Calculated properties

Task: estimate the DFT-HSE06 result for MgPt₆Cu [Fm3̄m, No. 225] (remark: doubtful).
Answer: average DOS within approximately ±0.2 eV of the Fermi level 0.686 states/eV per atom

Q: What does DFT-r2SCAN give for In2AlAs2Sb [P3m1]?
A: The heat of formation is -0.3 eV atom⁻¹.

Task: estimate the PET-MAD-S 1.6 (machine-learned potential) result for Cd₂ZnSe₂Te [P3m1, No. 156].
Answer: V/N 29 A^3/atom

Q: What does DFT (LDA) give for Sr6AlFeO2 [Fm-3m] (remark: doubtful)?
A: The V/N is 24 A^3/atom.

Q: What does GFN1-xTB (tight binding) give for In₄GaP₄As [I4̄m2, No. 119] (at p = 1 GPa) (remark: without LO-TO splitting)?
A: The highest phonon wavenumber at q = 0 (without LO–TO splitting) is 370 cm^-1.

Task: estimate the DFT (LDA) result for ordered HgS₀.₅Se₀.₅ [P4̄m2, No. 115] (constrained to the Cd₂SSe lattice).
Answer: softest optical mode frequency at q = 0 (negative if unstable) 11.23 cm^-1

Task: estimate the TM result for rocksalt yttrium(III) nitride [Fm3̄m, No. 225] (-3% [001] uniaxial strain).
Answer: calculated electronic band gap 0.0 eV
In the lab, unstrained YN (Fm-3m) shows a band gap of 1.5 eV.

Q: What does PET-OMat-S (machine-learned potential) give for Lu₂PtAg [P4/mmm, No. 123]?
A: The heat of formation is -0.8 eV atom⁻¹.